Calculated properties

When CBi [P21/c] is calculated with r²SCAN+rVV10, the formation energy from the elements is 0.03 eV per atom.